Calculated properties

ZnSe, substitutional carbon on the selenium site, defects of charge -2 at 1 × 10²⁰ cm⁻³, no scattering by free electrons or holes
functional: r²SCAN + T-matrix and Boltzmann transport
remark: this method missed its lab check on dopants that give free carriers; the defect's scattering is probably a little low
LTC at 300 K with the defect modelled solely by changes in interatomic force constants: 14.1 W/(m K)

4H-SiC in P63mc, Ir on C's site, 4H polytype, quasi-cubic (k) C site, charge -1, Ir relaxed off the site, no free-carrier scattering, 1e20 defects/cm³, averaged over directions
functional: HSE06 (partly with r²SCAN force constants) + T-matrix and Boltzmann transport
remark: the same calculation in r2SCAN missed its lab check on dopants that give free carriers; the defect's scattering is probably a little low; from a small supercell, whose images affect the defect strongly
κ<sub>lat</sub> at 300 K with boundary scattering (L = 20 nm): 23.5 W/(m K)
κ<sub>lat</sub> at 300 K with boundary scattering (L = 100 nm): 45.3 W/(m K)
κ<sub>lat</sub> at 300 K with boundary scattering (L = 1000 nm): 65.2 W/(m K)

monoclinic ZrO<sub>2</sub> in P2<sub>1</sub>/c, nickel at an interstitial site, direction-averaged, q = +2, n<sub>def</sub> = 1e20 cm⁻³, carrier-phonon scattering not included
functional: r²SCAN + T-matrix and Boltzmann transport
remark: this method missed its lab check on dopants that give free carriers; the defect's scattering is probably a little low; the host's anharmonic force constants fit less well than usual
lattice thermal conductivity at 300 K with defect scattering from force-constant changes only (defect mass neglected): 9.59 W/(m K)

beta-Si<sub>3</sub>N<sub>4</sub>, substitutional carbon on the nitrogen site, 2c site of nitrogen (threefold axis), +1 charge state, off-site relaxed C, no scattering by free carriers, 1·10²⁰ defects per cm³, direction average
functional: r²SCAN + T-matrix and Boltzmann transport
remark: this method missed its lab check on dopants that give free carriers; the defect's scattering is probably a little low; this method makes the pure crystal's conductivity far too high
κ<sub>lat</sub> at 300 K with boundary scattering (L = 20 nm): 20.2 W/(m K)
κ<sub>lat</sub> at 300 K with boundary scattering (L = 100 nm): 45.5 W/(m K)
κ<sub>lat</sub> at 300 K with boundary scattering (L = 1000 nm): 92.6 W/(m K)

wurtzite BeO in P6<sub>3</sub>mc, substitutional lanthanum on the beryllium site, defects of charge +1 at 1 × 10²⁰ cm⁻³, no scattering by free electrons or holes
functional: HSE06 (partly with r²SCAN force constants) + T-matrix and Boltzmann transport
remark: the same calculation in r2SCAN missed its lab check on dopants that give free carriers; the defect's scattering is probably a little low
in-plane (⊥ c) lattice thermal conductivity at 300 K: 115 W/(m K)
lattice thermal conductivity along the c axis at 300 K: 125 W/(m K)

rhombohedral ZnInGaO<sub>4</sub> in R3m, substitutional chromium on the gallium site, ordered approximant, q = +1 defect with 2 unpaired e⁻, 1E20 defects/cc, free-carrier scattering not included
functional: HSE06 (partly with r²SCAN force constants) + T-matrix and Boltzmann transport
remark: the same calculation in r2SCAN missed its lab check on dopants that give free carriers; the defect's scattering is probably a little low; leaves out scattering by the defect's spin or reorientation; the real, disordered material conducts heat much less well
lattice thermal conductivity along the c axis at 300 K: 17.4 W/(m K)

zinc-blende BP, cobalt at an interstitial site, 1 × 10^20 defects per cm^3, each with charge +1 and 2 unpaired electrons, no phonon scattering by free carriers
functional: r²SCAN + T-matrix and Boltzmann transport
remark: this method missed its lab check on dopants that give free carriers; leaves out scattering by the defect's spin or reorientation
κ<sub>lat</sub> at 300 K with boundary scattering (L = 20 nm): 27.5 W/(m K)
κ<sub>lat</sub> at 300 K with boundary scattering (L = 100 nm): 61.0 W/(m K)
κ<sub>lat</sub> at 300 K with boundary scattering (L = 1000 nm): 103 W/(m K)

diamond (C), substitutional magnesium dopant, uncharged, 2 unpaired e⁻
functional: PBEsol (partly with r²SCAN force constants) + T-matrix and Boltzmann transport
remark: the same calculation in r2SCAN missed its lab check; leaves out scattering by the defect's spin or reorientation; rough, as it's largely extrapolated to long waves; rough, as its spin state depends on the k-points; sensitive to a small gap between the defect's levels
phonon thermal conductivity at 300 K and a defect density of 1 × 10²¹ cm⁻³: 67.8 W/(m K)